Computed values

HfSTe in P3m1, No. 156 | PBE+D3(BJ) | volume per atom 25.1 Å³ per atom
Nb2SSeTe2 in P3m1 | rev-vdW-DF2 | ΔHf -0.72 eV atom⁻¹